Calculated properties

Crystal & Symmetry & System & Functional & Substitutional energy [eV] \\
\hline
monoclinic Ni8Sc3Mg & Cm & Co dopant on a Ni site (Co_{Ni}) (site 1 of 4), site fraction 1/24 & DFT (PBEsol) & 0.43 \\